r2SCAN meta-GGA predicts that germanium(IV) nitride (Ge₃N₄) in P6₃/m, no. 176 (β-Si3N4-type structure, in shear on (01-10) along [0001], other stresses relaxed) has a distance between the Ge-N neighbours that the load stretches most (at 0% shear strain) of 1.836 Å, a distance between the Ge-N neighbours that the load stretches most (at 1.4% shear strain) of 1.836 Å, a distance between the Ge-N neighbours that the load stretches most (at 3.5% shear strain) of 1.837 Å, a distance between the Ge-N neighbours that the load stretches most (at 7% shear strain) of 1.841 Å, a distance between the Ge-N neighbours that the load stretches most (at 10.5% shear strain) of 1.847 Å and a distance between the Ge-N neighbours that the load stretches most (at 14% shear strain) of 1.857 Å.